Calculated properties

* RuTiSi [Ima2], after r2SCAN structural relaxation, unit cell with c < a < b: r²SCAN + SOC a-axis ρ₀λ figure of merit in the constant-mean-free-path approximation 18.9 ×10⁻¹⁶ Ω m², resistivity–mean free path product for transport along b, constant-λ approximation 68.0 ×10⁻¹⁶ Ω m², c-axis ρ₀λ figure of merit in the constant-mean-free-path approximation 54.4 ×10⁻¹⁶ Ω m², constant-mean-free-path ρλ (harmonic mean over the three principal axes) 34.9 ×10⁻¹⁶ Ω m²
* Heusler InAg₂Li, r²SCAN geometry: r²SCAN ρ₀λ product (constant mean free path approximation) 9.52 ×10⁻¹⁶ Ω m²
* La4RuCd [F-43m], r2SCAN structure: r²SCAN + SOC ρ₀λ product (constant mean free path approximation) 41.4 ×10⁻¹⁶ Ω m²
* orthorhombic tungsten diphosphide, structure optimized with r2SCAN, axes chosen so that b > c > a: LAK a-axis ρ₀λ figure of merit in the constant-mean-free-path approximation 39.1 ×10⁻¹⁶ Ω m², resistivity–mean free path product for transport along b, constant-λ approximation 76.0 ×10⁻¹⁶ Ω m², c-axis ρ₀λ figure of merit in the constant-mean-free-path approximation 31.5 ×10⁻¹⁶ Ω m², constant-mean-free-path ρλ (harmonic mean over the three principal axes) 42.6 ×10⁻¹⁶ Ω m²
* CsCl-type AuLu, r²SCAN geometry: LAK ρ₀λ product (constant mean free path approximation) 10.8 ×10⁻¹⁶ Ω m²
* Mo₅Ge₃C [P6₃/mcm], r²SCAN geometry: r²SCAN a-axis ρ₀λ figure of merit in the constant-mean-free-path approximation 23.7 ×10⁻¹⁶ Ω m², c-axis ρ₀λ figure of merit in the constant-mean-free-path approximation 9.10 ×10⁻¹⁶ Ω m², constant-mean-free-path ρλ (harmonic mean over the three principal axes) 15.4 ×10⁻¹⁶ Ω m²
* scandium monogermanide [Cmcm], after r2SCAN structural relaxation, unit cell with c < a < b: r²SCAN + SOC a-axis ρ₀λ figure of merit in the constant-mean-free-path approximation 50.3 ×10⁻¹⁶ Ω m², resistivity–mean free path product for transport along b, constant-λ approximation 29.4 ×10⁻¹⁶ Ω m², c-axis ρ₀λ figure of merit in the constant-mean-free-path approximation 7.41 ×10⁻¹⁶ Ω m², constant-mean-free-path ρλ (harmonic mean over the three principal axes) 15.9 ×10⁻¹⁶ Ω m²
* Ni₇Y₃B₂ [P6₃/mmc], r²SCAN geometry: LAK a-axis ρ₀λ figure of merit in the constant-mean-free-path approximation 21.6 ×10⁻¹⁶ Ω m², c-axis ρ₀λ figure of merit in the constant-mean-free-path approximation 15.6 ×10⁻¹⁶ Ω m², constant-mean-free-path ρλ (harmonic mean over the three principal axes) 19.1 ×10⁻¹⁶ Ω m²
* NiW₃B₃ [Cmcm], relaxed using the r2SCAN functional, a the shortest axis and c the longest: GGA-PBEsol a-axis ρ₀λ figure of merit in the constant-mean-free-path approximation 15.8 ×10⁻¹⁶ Ω m², resistivity–mean free path product for transport along b, constant-λ approximation 13.1 ×10⁻¹⁶ Ω m², c-axis ρ₀λ figure of merit in the constant-mean-free-path approximation 15.0 ×10⁻¹⁶ Ω m², constant-mean-free-path ρλ (harmonic mean over the three principal axes) 14.5 ×10⁻¹⁶ Ω m²
* Ni₃Mg₂P [R3̄m]: HSE06 (remark: not checked against measurements) a-axis ρ₀λ figure of merit in the constant-mean-free-path approximation 15.4 ×10⁻¹⁶ Ω m², c-axis ρ₀λ figure of merit in the constant-mean-free-path approximation 6.94 ×10⁻¹⁶ Ω m², directionally averaged resistivity–mean free path product, constant-λ approximation 11.0 ×10⁻¹⁶ Ω m²
* V₂GeC MAX phase, r²SCAN geometry: r²SCAN + SOC a-axis ρ₀λ figure of merit in the constant-mean-free-path approximation 11.6 ×10⁻¹⁶ Ω m², c-axis ρ₀λ figure of merit in the constant-mean-free-path approximation 11.4 ×10⁻¹⁶ Ω m², constant-mean-free-path ρλ (harmonic mean over the three principal axes) 11.5 ×10⁻¹⁶ Ω m²
* Ni₄Nb₅P₄ [I4/m], r²SCAN geometry: HSE06 a-axis ρ₀λ figure of merit in the constant-mean-free-path approximation 29.4 ×10⁻¹⁶ Ω m², c-axis ρ₀λ figure of merit in the constant-mean-free-path approximation 20.6 ×10⁻¹⁶ Ω m², constant-mean-free-path ρλ (harmonic mean over the three principal axes) 25.7 ×10⁻¹⁶ Ω m²
* RhHf [Pm3̄m], r²SCAN geometry: LAK (remark: the lattice has imaginary phonons at 295 K in one or more functionals) ρ₀λ product (constant mean free path approximation) 6.24 ×10⁻¹⁶ Ω m²
* Rb2Hg7 [P-3m1], r2SCAN structure: r²SCAN a-axis ρ₀λ figure of merit in the constant-mean-free-path approximation 28.9 ×10⁻¹⁶ Ω m², c-axis ρ₀λ figure of merit in the constant-mean-free-path approximation 27.5 ×10⁻¹⁶ Ω m², constant-mean-free-path ρλ (harmonic mean over the three principal axes) 28.4 ×10⁻¹⁶ Ω m²
* RhYSi [Pnma], r²SCAN geometry, b < a < c setting: GGA-PBEsol a-axis ρ₀λ figure of merit in the constant-mean-free-path approximation 26.6 ×10⁻¹⁶ Ω m², resistivity–mean free path product for transport along b, constant-λ approximation 15.3 ×10⁻¹⁶ Ω m², c-axis ρ₀λ figure of merit in the constant-mean-free-path approximation 26.9 ×10⁻¹⁶ Ω m², constant-mean-free-path ρλ (harmonic mean over the three principal axes) 21.4 ×10⁻¹⁶ Ω m²
* LaGeI [P3̄m1], r²SCAN geometry: r²SCAN (remark: without dispersion, so weakly bound layers or chains may lie too far apart) a-axis ρ₀λ figure of merit in the constant-mean-free-path approximation 25.6 ×10⁻¹⁶ Ω m², c-axis ρ₀λ figure of merit in the constant-mean-free-path approximation 2080 ×10⁻¹⁶ Ω m², constant-mean-free-path ρλ (harmonic mean over the three principal axes) 38.2 ×10⁻¹⁶ Ω m²